Simulation summary

[MACE-MPA-0 (machine-learned potential)] Mg2MnCdSeTe3 in Pm, #6 (remark: not the ground state): K0 = 37 GPa
[MACE-MPA-0 (machine-learned potential)] NaO2Cl in C2/c, #15: K0 = 22 GPa
[PET-MAD-S 1.6 (machine-learned potential)] MgSbF5 in Immm, #71: K0 = 35 GPa
[PBEsol] TaMn4Mo5 in P4/mmm, #123: K0 = 233 GPa